First-principles data

r²SCAN+rVV10 predicts that α-PbO2-type TiO2 with 1 Ga for Ti and 1 P for Ti in 16 formula units (lowest arrangement found, stress-free, space group P1) (remark: not checked against measurements; the α-PbO2-type cell's phonons weren't tested) has a smallest unit cell dimension of 4.506 Å, an intermediate lattice parameter of 4.843 Å, a longest lattice parameter of 5.462 Å, a unit-cell volume per formula unit (V/Z) of 29.80 Å^3 and a largest atomic shift from an ideal position of 0.29 Å.
r²SCAN+rVV10 predicts that the alpha-PbO2-type polymorph of TiO2 with 1 scandium and 1 vanadium co-substituted for titanium in every 16 formula units (lowest-energy config. found, stress σ = 0, s.g. P1) (remark: not checked against measurements; the α-PbO2-type cell's phonons weren't tested) has a smallest unit cell dimension of 4.544 Å, an intermediate lattice parameter of 4.895 Å, a longest lattice parameter of 5.513 Å, a unit-cell volume per formula unit (V/Z) of 30.66 Å^3 and a largest atomic shift from an ideal position of 0.22 Å.